Calculated properties

At the r²SCAN+rVV10 level, rhombohedral Co2Ni4Pd (11-20) (space group R-3m) (5.0 Å thick film) shows a work function of 4.5 eV.
At the r2SCAN meta-GGA level, orthorhombic AlInPdPt5 (space group Immm) shows a density of states within about 0.4 eV of the Fermi level of 0.652 states/eV per atom, a shear modulus (Hill average) of 76.34 GPa, a Young's modulus (Hill average) of 205.5 GPa, an energy of mixing from Pd6AlIn and Pt6AlIn in the Fm-3m structure of -4.883 meV/atom, a Poisson's ratio (Hill average) of 0.346 and a longitudinal speed of sound in a polycrystal of 4.437 km/s.
At the rVV10 level, orthorhombic In2SSe (space group Imm2) shows a lowest optical phonon at the zone centre (negative if imaginary) of 16.71 cm⁻¹.
At the HISS level, a sheet of SrTl2O2 (space group R-3m) (2 layers) shows a calculated band gap of 2.9 eV.
According to PET-MAD-S 1.6 (machine-learned potential), tetragonal Mg4NbPd5 (space group P4/mmm) has a volume of 16 Å³ per atom.
According to r²SCAN+SOC, a Zn dopant on an In site in orthorhombic Ba5InPt2 (space group Fmmm) (1/4 substitution) has a density of states within about 0.4 eV of the Fermi level of 0.748 states/eV per atom.
According to HSE06 hybrid DFT, a neutral Si monovacancy in hexagonal CaNi3Si2 (space group P6/mmm) (36-atom simulation cell) has a density of states within about 0.4 eV of the Fermi level of 0.419 states/eV per atom.
According to DFT (PBEsol), tetragonal FeF3 (iron(III) fluoride) (space group I41/amd) has a calculated widest gap near the Fermi level of 0.892 eV and a calculated gap between filled and empty levels of 0.892 eV.